First-principles data

When TcTl$_2$KI$_8$ in P2/m is calculated with r2SCAN+rVV10, the V/N is 40 Å³ per atom.
When PtRu$_2$Mg$_3$Y$_2$Gd in Amm2 is calculated with r²SCAN, the V/N is 21 Å³ per atom.
We ran r²SCAN on TiTaNb in Fmm2 and found that its V/N is 18 Å³ per atom.
When Na$_2$CsBN$_2$ in I4/mmm is calculated with r²SCAN, the V/N is 17 Å³ per atom.